A neutral O vacancy in α-quartz-type GaAsO4 in P3121 was studied in r²SCAN, where its change in total cell magnetization due to one vacancy equals 0.00 μ_B.
A neutral Mg monovacancy in chalcopyrite MgSiAs$_{2}$ was studied in r²SCAN, where its change in total cell magnetization due to one vacancy equals 0.00 μ_B.
Within r²SCAN+rVV10, a neutral Ag vacancy in RbAgHfTe3 in P21/m is found to have a change in total cell magnetization due to one vacancy of 0.00 μ_B.
A neutral Te monovacancy in CaY$_{2}$Te$_{3}$ in P-3m1 was studied in r²SCAN+rVV10, where its change in total cell magnetization due to one vacancy equals 0.00 μ_B.
A neutral Cr monovacancy in chrysoberyl-type BeCr$_{2}$O$_{4}$ was studied in r²SCAN+U, where its change in total cell magnetization due to one vacancy equals 1.04 μ_B.
Within r²SCAN, a neutral Fe monovacancy in Mn$_{2}$Fe$_{5}$Al in I4/mmm is found to have a change in total cell magnetization due to one vacancy of -2.58 μ_B.
A neutral O monovacancy in Ba$_{2}$Ti$_{3}$Nb$_{4}$O$_{18}$ in P2$_{1}$/c was studied in r²SCAN+U, where its change in total cell magnetization due to one vacancy equals 2 μ_B.
A neutral S monovacancy in tetragonal PdS was studied in r²SCAN, where its change in total cell magnetization due to one vacancy equals 0.00 μ_B.
Within r²SCAN, a neutral Mn vacancy in L10 MnIr in P4/mmm is found to have a change in total cell magnetization due to one vacancy of 4.29 μ_B.
A neutral O monovacancy in Sr$_{3}$Lu$_{4}$O$_{9}$ in R32 was studied in r²SCAN, where its change in total cell magnetization due to one vacancy equals 0.00 μ_B.
Within r²SCAN+rVV10, a neutral Se vacancy in Tl2HfSeS2 in P21/m is found to have a change in total cell magnetization due to one vacancy of 0.00 μ_B.
A neutral Mn monovacancy in Mn(BF$_{4}$)F in C2/c was studied in r²SCAN+U, where its change in total cell magnetization due to one vacancy equals 3 μ_B.
Within r²SCAN, a neutral O monovacancy in MgCdO$_{2}$ in I-42d is found to have a change in total cell magnetization due to one vacancy of 0.00 μ_B.
A neutral In monovacancy in Er$_{3}$Rh$_{2}$In$_{3}$ in P-62m was studied in r²SCAN (remark: 4f moments left out), where its change in total cell magnetization due to one vacancy equals 0.00 μ_B.
Within r²SCAN, a neutral N monovacancy in MgHf$_{3}$N$_{4}$ in C2/m is found to have a change in total cell magnetization due to one vacancy of 0.00 μ_B.
Within r²SCAN+rVV10, a neutral O vacancy in BaBi2O4 in C2/m is found to have a change in total cell magnetization due to one vacancy of 0.00 μ_B.
Within r²SCAN+rVV10, a neutral Zn vacancy in HgZn2Se3 in Cc is found to have a change in total cell magnetization due to one vacancy of 0.00 μ_B.
A neutral Co monovacancy in Nd$_{2}$Fe$_{4}$Co$_{13}$ in R3m was studied in r²SCAN (remark: 4f moments left out), where its change in total cell magnetization due to one vacancy equals -1.45 μ_B.
Within r²SCAN+U, a neutral O monovacancy in MgNiSi$_{2}$O$_{6}$ in C2/c is found to have a change in total cell magnetization due to one vacancy of 0.00 μ_B.
A neutral N monovacancy in Mg$_{2}$GeSiN$_{4}$ in Pmn2$_{1}$ was studied in r²SCAN, where its change in total cell magnetization due to one vacancy equals 1 μ_B.
Within r²SCAN, a neutral O monovacancy in CsErZnO$_{3}$ in Cmcm (remark: 4f moments left out) is found to have a change in total cell magnetization due to one vacancy of 0.00 μ_B.
A neutral Zn monovacancy in Sr$_{2}$Zn$_{2}$As$_{3}$ in C2/m was studied in r²SCAN, where its change in total cell magnetization due to one vacancy equals 0.00 μ_B.
A neutral S monovacancy in PtS in P4$_{2}$/mmc was studied in r²SCAN, where its change in total cell magnetization due to one vacancy equals 0.00 μ_B.
Within r²SCAN, a neutral Sn monovacancy in CaPtSn in Pnma is found to have a change in total cell magnetization due to one vacancy of 0.00 μ_B.